Calculated properties

Formula  Symmetry  Case  Functional  Remark  Initial-state N 1s binding-energy shift from the perfect crystal (mean over 4 atoms 1.7 Å from the defect's centre) [eV]
boron nitride  F-43m  Fe substitutional on B, defect charge of +1  DFT (r2SCAN)  such values missed their lab check  1.25